DFT results

compound & symmetry & system & theory & remark & result \\
\hline
a Si dangling bond (backed by two N and one O) near the interface of Si4O5N2 on Si(001) & - & 1.9 Å into the amorphous Si4O5N2 from interface 1, total charge 0, reaction: Si-H + NH3 → Si-NH2 + H2 & r2SCAN+rVV10 & one path at one site in one model; a route with other bond changes is lower; an end point may not be fully relaxed; more than one step, with one saddle converged; not checked against measurements & E_TS − E_FS 2.55 eV \\
zinc blende GaAs & - & aluminum hopping between interstitial positions, path: the lowest for long-range travel, charge +3 & GGA-PBEsol & the same calculation in r2SCAN missed its lab check & migration volume ΔV_m = ∂E_m/∂P 1.6 Å³; strain derivative of the migration barrier for biaxial strain in the (001) plane (tensile positive) -8 meV/%; minimum strain derivative of the migration barrier over orientations, uniaxial stress along [110] (tensile strain positive) -8 meV/%; largest (most positive) strain coefficient of the migration energy among orientations, under uniaxial tension along [110] 1 meV/% \\
W(110) (clean surface) & - & reaction [C2H6N]* + AlMe2(OiPr) → Me* + [C2H6N]AlMe(OiPr) (AlMe2(OiPr) = isopropoxodimethylaluminium) at a full inhibitor layer of bis(dimethylamino)dimethylsilane (bound by SiMe2(NMe2)2 → SiC4H12N* + C2H6N*; 1.3 per nm²), cell footprint 1.48 nm², gas pressure set to 10 Pa & transition-state theory on r2SCAN+rVV10 & not checked against measurements; from a constrained structure, not a true saddle; the separated products may be too high; the top may be a constrained point on the way into the layer; with estimated vibrations & log10 of the net rate per site in s⁻¹ at 150 °C, ignoring competing reactions -10.3; log10 of the net rate per site in s⁻¹ at 250 °C, ignoring competing reactions -8.6; log10 of the net rate per site in s⁻¹ at 350 °C, ignoring competing reactions -7.4 \\
Ta substituting for Al at the Σ3 (112)[1-10] symmetric tilt grain boundary in RuAl with the CsCl structure & - & solute swapped for an Al atom 1.4 Å from the plane of the boundary, one per 0.87 nm² of boundary area & r2SCAN meta-GGA & not checked against measurements; the host has moments that may be an artifact & segregation energy relative to a substitutional site in bulk RuAl (negative = favorable segregation) 0.32 eV \\
monoclinic ZrO2 & P2_1/c & As_{Zr} defect, charge 0, spin 1/2, about C1 symmetry, nucleus: O with 3 Zr at 2.09 to 2.21 Å, 2.51 Å from the atom with the most spin & HSE06 hybrid DFT & this charge is never the stable one & isotropic part of the ¹⁷O hyperfine tensor -20.1 MHz; anisotropic part b of the ¹⁷O hyperfine interaction (A∥ = a_iso + 2b) -6.54 MHz; quadrupolar coupling constant χ of oxygen-17 -1.47 MHz; asymmetry parameter η 0.08; local spin population from Voronoi analysis 0.044 electrons; s-projected spin magnetization within the atom's PAW sphere 0.003 electrons \\
the gas-phase reaction CH3C(O)OH + SiH(NH2)3 → H2 + Si(NH2)3(OC(O)(CH3)) & - & second reactant: a molecular model of a hydride on nitride; surface modeled: silicon nitride & PW6B95-D3(BJ)//ωB97X-D3(BJ) & not checked against measurements & enthalpy change of the reaction at 298 K -107.9 kJ/mol \\
surface reaction SiH(CH3)3_ads → Si(CH3)3_ads + H_ads on single-crystal Mo(110) & - & - & optB88-vdW//rev-vdW-DF2 & not checked against measurements & reaction energy E_rxn, non-interacting separate adsorbates -1.29 eV \\
a-InGaZnO (In:Ga:Zn = 3:1:1) & - & O atom (bonded to 3 In and 1 Ga; 3.62 Å from the defect) at interstitial H (charge -1; as a hydroxyl; nearest metals In at 2.5 Å, Zn at 2.7 Å, In at 2.7 Å, In at 2.8 Å and Zn at 3.1 Å) & r2SCAN meta-GGA & not checked against measurements; a learned potential made the glass; it may ionize in a larger cell; metals trap two of the electrons, and in HSE06 such forms are almost never as stable as charge +1; without the cell's charged background, about 0.2 eV higher per unit of positive charge; with the core hole its sign may differ & initial-state O 1s core-level shift (CLS) from the mean O binding energy in the defect-free film 0.12 eV; O 1s BE shift (initial state only, same atom, defective minus pristine) 0.26 eV \\
gas-phase dissociative ionization e⁻ + Mo(CO)(CNMe) → Mo(CO) + CNMe⁺ + 2 e⁻ & - & CNMe: methyl isocyanide & r2SCAN-D4//ωB97X-D3(BJ) & not checked against measurements; a ground state's spin is unsure & thermodynamic energy threshold E_thr at 0 K 13.04 eV \\
amorphous InGaZnO4 of low density (4.75 g/cm³) & - & O atom (bonded to 2 Ga and 1 Zn at 1.78 to 1.98 Å), defect-free, quenched sample 7 & r2SCAN meta-GGA & such values missed their lab check; a learned potential made the glass; the sign means little, as η is near 1 & oxygen-17 quadrupolar coupling C_Q -4.54 MHz; electric field gradient asymmetry parameter 0.94 \\
yttrium aluminum garnet (Y3Al5O12) & - & B_{Y} defect, chemical potentials referenced to the elemental phases & rev-vdW-DF2 with HSE06 band edges & not checked against measurements & formation energy ΔE_f with the Fermi level at the center of the bandgap 6.76 eV; preferred defect charge q with the electron chemical potential at mid-gap 0.00 e \\
H3O⁺-mediated hydrolysis of the Si–O bond of the SiO_xN_y model cluster SiF3-OSi(NH2)3 in water & - & extra explicit waters: 3, etchant: 1 M, mechanism: associative & ωB97M-V/C-PCM//B3LYP-D4 & this method missed its lab check; in ωB97M-V/SMD it lies below a neighboring minimum, so is no barrier from that side & Gibbs free energy change from the isolated reactants to the second transition state (hydrogen transfer) at 25 °C -9.3 kJ/mol \\